First-principles data

Zr9VO20 in P1; r2SCAN+U; shear modulus 56.7 GPa; E 150 GPa; lateral contraction ratio ν 0.33; calculated density 5.69 g/cm^3; bulk modulus (K) 125 GPa; universal anisotropy index A^U 5.3
RuPdAl2 in P4/mmm; r²SCAN; plasma energy ħω_p 5.32 eV; r.m.s. Fermi speed 8.73 ×10⁵ m/s; product of electrical resistivity ρ and carrier mean free path λ 15.5 ×10⁻¹⁶ Ω m²; minimum plasma frequency 4.47 eV; Drude plasma energy (maximum over directions) 5.69 eV; ρλ along the most favorable axis 13.1 ×10⁻¹⁶ Ω m²